Calculated properties

When the band of the symmetric N-C stretch of CH3 bonded to N (2 modes per cell) at the reacting site after the step O-SiMe3* + ZrCp(NMe2)3 → O-Zr(C5H5)(NMe2)2* + SiMe3(NMe2) (earlier: SiMe3(NMe2) binds at O-H and loses NMe2 as HNMe2) on α-cristobalite SiO2(101) surface with 4.9 single silanol groups per nm² (1.6 nm² cell) is calculated with r2SCAN+rVV10 (remark: such values missed their lab check in r2SCAN+rVV10; the product may have lower forms), the harmonic band position averaged over modes with intensities as weights is 939 cm⁻¹ and the harmonic frequency with H replaced by D is 828 cm⁻¹.

We ran rev-vdW-DF2 on the band of the Hf-F stretch of F bonded to Hf and W (mixed with the antisymmetric W-F stretch of F bonded to Hf and W; skeletal bend at W bonded to five F and two O; the lower in wavenumber of 2 such; one mode per cell) at the reacting site after the step O-H* + WF6 → O-WF5* + HF on hydroxylated monoclinic HfO2(-111) with terminal and bridging OH densities of 2.3 and 2.3 nm⁻² respectively (1.3 nm² cell) (remark: such values missed their lab check in r2SCAN+rVV10; other bonds also changed, which the equation doesn't show; the product may have lower forms) and found that its harmonic frequency is 432 cm⁻¹.

We ran rev-vdW-DF2 on the band of the Si-H stretch of SiH bonded to three Si (one mode per cell) at the reacting site after the step Cl* + H* → HCl(g) (at two top atoms that face each other across a trough (Ge-Cl and Ge-H)) on Si(110) slab with H atoms on the remaining surface sites (1.3 nm² cell) (remark: the product may have lower forms) and found that its harmonic frequency is 2070 cm⁻¹.

When the band of the rock of CH2 bonded to C and N (mixed with the rock of CH3 bonded to C; the lower in wavenumber of 2 such; 2 modes per cell) at the reacting site before the step O-SiH2(NEt2)* + H2O → O-SiH2(OH)* + HNEt2 (earlier: SiH2(NEt2)2 binds at O-H and loses NEt2 as HNEt2) on amorphous InGaZnO4 with 6.9 OH per nm² (1.2 nm² cell) is calculated with rev-vdW-DF2 (remark: such values missed their lab check in r2SCAN+rVV10; one small patch, and a learned potential made the glass), the harmonic band position averaged over modes with intensities as weights is 776 cm⁻¹.

When a gallium monovacancy complexed with silicon at the gallium position in GaN (gallium nitride) (charge -1, C1 symmetry, local vibrational mode: the 2nd highest of 6 found about its light atoms, mostly of atoms other than the defect's Si) is calculated with r2SCAN (remark: the defect has a further local mode, which wasn't calculated; may lie within the host's longitudinal optical band), the harmonic vibrational frequency is 761 cm⁻¹ and the harmonic wavenumber for ²⁸Si → ³⁰Si isotopic substitution at the Si atom of the defect is 759 cm⁻¹.

We ran rev-vdW-DF2 on the band of the wag of NH2 bonded to Hf (2 modes per cell) at the reacting site before the step N-H* + N-Hf(NH2)3* → (N)2Hf(NH2)2* + NH3 (earlier: HfCl4 binds at N-H and loses Cl as HCl, then NH3 replaces the grafted group's Cl with NH2, releasing HCl (three times)) on NH2/NH-terminated β-Si3N4(0001) (6.0 NH2 nm⁻², 6.0 NH nm⁻²) (1.5 nm² cell) (remark: such values missed their lab check in r2SCAN+rVV10; less sure, as it couples to atoms that were held) and found that its harmonic band position averaged over modes with intensities as weights is 457 cm⁻¹.

When the band of the in-plane vibration of H bonded to three Mo (the highest in wavenumber of 3 such; one mode per cell) at the reacting site before the step SiH2* → SiH* + H* (earlier: SiH4 dissociates at its bond to H, then the fragment gives H to the face) on uncovered (110) face of molybdenum (1.1 nm² cell) is calculated with PBEsol (remark: such values missed their lab check in r2SCAN+rVV10), the harmonic frequency is 930 cm⁻¹.